Task: estimate the PBEsol result for Ru2GaAl (space group P4/mmm) (on the lattice of Co2GaAl).
Answer: N(E) within ~0.2 eV of EF 0.644 states/eV per atom, average electron speed at the Fermi level 5.377 10⁵ m/s, direction-averaged ωp 8.287 eV, ωp (basal plane) 8.322 eV, bare c-axis plasma frequency ωp,c 8.215 eV and ⟨ρλ⟩ (orientational average) 5.383 10⁻¹⁶ Ω m²